First-principles data

compound & space group & system & method & remark & ionization energy [eV] \\
\hline
β-Ge₃N₄ (0001) surface & #176 & 4.6 Å film & HSE06@PBE & - & 6.91 \\
HfZrS2Se2 & Cm & sheet, 1 layer & DFT (LDA) & doubtful & 5.97 \\
ordered Cd₀.₅Zn₀.₅S (11-20) surface & #160 & 7.9 Å film & RPBE+D3 & - & 5.95 \\
Cs4CdAsP & R3m & (11-20) surface, 6.2 Å film & DFT-r2SCAN & - & 1.63 \\
ZrGeO₄ (0 1 0) surface & #65 & 16.9 Å film & DFT-r2SCAN & - & 7.44 \\
Lu2Si2O7 & C2/m & (110) surface, 16.0 Å film & BLYP & - & 6.24 \\
InAl₂P₃ (1 0 0) surface & #36 & 12.0 Å film & HSE06@PBE & - & 6.18 \\
LiAlPI (11-20) surface & #160 & 6.3 Å film & DFT (LDA) & doubtful: the cells may differ in a second way, such as a distortion that only some of them made, so their differences needn't come from the stated change & 5.03 \\